monoclinic Al2Ga5P3Sb4 (Cm), germanium replacing gallium (Ge_Ga) (site 3 of 5), 1 in 15
functional: TM
remark: doubtful
total spin magnetic moment of the cell: 0.369 Bohr magnetons
max. atomic spin moment ms: 0.041 Bohr magnetons

cubic TiSr6O8 (Fm-3m), scandium replacing strontium (Sc_Sr), 1 in 12
functional: HSE
remark: doubtful
total spin magnetic moment of the cell: 1 Bohr magnetons